First-principles data

According to DFT-PBEsol, orthorhombic Zr-Ag-Tl-Sn compound Zr2Ag2Tl3Sn [Fmmm] has a K0 of 96 GPa.
At the PET-MAD-S 1.6 (machine-learned potential) level, rhombohedral lead zinc telluride (Pb3Zn2Te5) [R-3m] shows a K0 of 45 GPa.
According to HSE06+D3, rhombohedral yttrium oxybromide (YOBr) [R-3m] has a K0 of 33 GPa.
At the PBEsol+D3 level, trigonal TeAsCl [P3m1] shows a K0 of 44 GPa.
At the rev-vdW-DF2 level, rhombohedral platinum selenide (Pt3Se2) [R32] shows a K0 of 127 GPa.
At the DFT-PBEsol level, monoclinic Y-Ag-Al compound YAgAl [C2/m] shows a K0 of 84 GPa.
At the PET-MAD-S 1.6 (machine-learned potential) level, monoclinic Ti-Pd-Cu compound TiPd2Cu4 [C2/m] shows a K0 of 144 GPa.
At the PET-OMat-S (machine-learned potential) level, Ca3Ga [P4/mmm] shows a K0 of 24 GPa.